## Ta<sub>3</sub>In (space group P4/mmm), +1.2% biaxial strain in the (100) plane
DFT-r2SCAN results
density of states within about 0.2 eV of the Fermi energy: 0.535 states/eV per atom
Fermi velocity averaged over the Fermi surface: 3.950 10⁵ m/s
energy relative to the unstrained structure: 3.537 meV/atom
mean biaxial stress (tension positive): 2.680 GPa

## Ag<sub>3</sub>Sb (space group Pmmn), +1.5% biaxial strain in the (010) plane
MS0 results
density of states within about 0.2 eV of the Fermi energy: 0.207 states/eV per atom
energy relative to the unstrained structure: 3.012 meV/atom
mean biaxial stress (tension positive): 1.889 GPa

## ZrNbCN (space group P2<sub>1</sub>/m)
WC results
density of states within about 0.2 eV of the Fermi energy: 0.333 states/eV per atom

## CuSnAsSe (space group R3m), on the lattice of CuGeAsSe
r2SCAN-L results
density of states within about 0.2 eV of the Fermi energy: 0.056 states/eV per atom

## Sn<sub>2</sub>Pb<sub>3</sub>Si<sub>3</sub> (space group Cmm2), +0.5% biaxial strain in the (001) plane
r2SCAN+rVV10 results
density of states within about 0.2 eV of the Fermi energy: 0.121 states/eV per atom

## Mg<sub>3</sub>AgGa<sub>2</sub>Al<sub>3</sub> (space group P-62m)
vdW-DF3-opt1 results
density of states within about 0.2 eV of the Fermi energy: 0.339 states/eV per atom

## LaZr2CoIr (space group Cmcm)
DFT-HSE06 results
density of states within about 0.2 eV of the Fermi energy: 0.582 states/eV per atom

## Nb<sub>3</sub>W<sub>2</sub>Mo (space group P2/m), +2.25% uniaxial strain along [001]
DFT-PBEsol results
density of states within about 0.2 eV of the Fermi energy: 0.608 states/eV per atom
energy relative to the unstrained structure: 5.469 meV/atom
stress along the uniaxial loading direction (positive for tension): 4.460 GPa

## Pt2S3Te (space group P3m1)
rev-vdW-DF2 results
density of states within about 0.2 eV of the Fermi energy: 0.243 states/eV per atom

## TaVGa (space group Imma), +0.5% biaxial strain in the (100) plane
optB88-vdW results
density of states within about 0.2 eV of the Fermi energy: 0.750 states/eV per atom

## Cu<sub>4</sub>Al (space group C2/m)
DFT-HSE06 results
density of states within about 0.2 eV of the Fermi energy: 0.229 states/eV per atom

## Y<sub>3</sub>PdGa<sub>2</sub> (space group P4/mmm)
mBEEF results
density of states within about 0.2 eV of the Fermi energy: 0.441 states/eV per atom